compound & space group & theory & result \\
\hline
Al$_{3}$Ge & #221 & r²SCAN & D$_{calc}$ 3.86 g/cm3; decomposition energy (negative if stable) 170 meV atom⁻¹; cohesive energy 3.49 eV atom⁻¹; DOS at E$_{F}$ 0.36 per eV per atom \\
Ag2HgGeTe3S & Cm & r²SCAN & high-frequency relative permittivity 12.02 \\